DFT results

| Formula | Space group | Case | Functional | Atomic volume [A^3/atom] |
|---|---|---|---|---|
| GeGa4Te7 | P-3m1, trigonal | uniaxial strain ε = -1% along [1-100] | rev-vdW-DF2 | 26.6 |